We ran HISS on BaPt2Zn2 in I4/mmm (remark: without LO-TO splitting) and found that its highest zone-center phonon frequency is 167 cm⁻¹.